First-principles data

hybrid DFT (HSE06) run on Si on C's site near the interface of nitrided SiO2 on the polar faces of 4H-SiC, 3.1 Å into the 4H-SiC from interface 2, the C face, (000-1), of 4H-SiC against nitrided SiO2, at a site bonded to 4 Si (remark: one site in one model; a metastable level; includes a wider rearrangement of the stack; not converged with the cell's size; this method missed its lab check) finished: defect level (+4/+3) above EV of 4H-SiC = 0.29 eV, E_CBM − ε(+4/+3) in 4H-SiC = 2.85 eV, ε(+4/+3) − E_VBM, a-SiO2 = 2.59 eV, (+4/+3) charge transition level below the CBM of amorphous SiO2 = 4.88 eV